First-principles data

formula	symmetry	case	method	remark	result	experiment
rock-salt lanthanum monotelluride(001) slab	Fm-3m	slab thickness = 9.7 Å	RPBE	-	DOS within ~0.2 eV of E_F 0.531 states/eV per atom	-
cubic rubidium selenide(110) slab	-	slab thickness = 23.0 Å	PBE0@PBE	-	EA 1.33 eV	-
Cd5HgS6 (cadmium mercury sulfide)	Cm	(010) surface, slab thickness = 12.6 Å	r2SCAN	-	surface energy γ 0.45 J m-2	-
InBP2	P3m1	(11-20) surface, 7.3 Å film	PBE	-	ionisation energy 4.85 eV	-
TaWGeSi3	Amm2	substitutional Sn impurity at the Si site (next to 5 Si, 2 Ta and 3 W), 1-in-18 replacement	PBEsol	-	lattice constant a 4.635 Å; b-axis lattice constant 4.633 Å; cell parameter along the c axis 8.106 Å; mean distance between the dopant and its 10 nearest neighbours 2.761 Å; volume change per atom 1.757 %	-
PbHgTe2 (lead mercury telluride)	R3m	-	PBE+D3(BJ)	-	E_f -0.03 eV/atom	-
Ti-Mo-Al-Sn compound Ti4Mo2AlSn	R-3m	-	PBE	-	lattice constant a 4.542 Å; cell parameter along the c axis 22.32 Å	-
ZrSnS2TeSe	-	2D sheet	revPBE	-	E_f -0.81 eV/atom	-
Ti-Nb-Ru compound TiNbRu2	Fm-3m	(110) surface, slab thickness = 6.6 Å	r2SCAN	-	calculated band gap 0.00 eV	-
ordered Cd0.5Zn0.5O(010) slab	Pmn2_1	slab thickness = 18.3 Å	HSE03	-	EA 5.45 eV	-
Au-Cu-Sn compound AuCu3Sn4	C2/m	(010) surface, slab thickness = 4.3 Å	PBE	-	DOS within ~0.2 eV of E_F 0.412 states/eV per atom	-
phosphorus triiodide	R-3	neutral interstitial F, in the iodine-rich limit, using a cell of 32 atoms	PBEsol+D3(BJ)	doubtful: it includes the strain energy of another functional's geometry	defect formation enthalpy ΔH_f -1.97 eV	-
Lu-Th-Al compound LuThAl6	P-6m2	neutral interstitial He, 24-atom supercell, referenced to the pure elements	LDA	doubtful: it includes the strain energy of another functional's geometry	defect formation enthalpy ΔH_f 2.58 eV	-
Ga3AsSb2	Imm2	-	PBE	-	lattice constant a 4.295 Å; b-axis lattice constant 12.87 Å; cell parameter along the c axis 6.052 Å; density 5.239 g/cc; average nearest-neighbor distance 2.567 Å; shortest nearest-neighbor distance 2.505 Å	-
t-hafnium oxide(100) slab	-	slab thickness = 7.2 Å	r2SCAN	-	EA 1.94 eV	HfO2 (phase not stated): electron affinity = 2.5 eV
Cd2ZnSSe2	Cm	substitutional Cu impurity at the Zn site (next to 1 S and 3 Se), 16.7% Cu substitution	r2SCAN	-	lattice constant a 15.38 Å; b-axis lattice constant 4.143 Å; cell parameter along the c axis 9.968 Å; mean distance between the dopant and its 4 nearest neighbours 2.418 Å; volume change per atom -0.601 %	-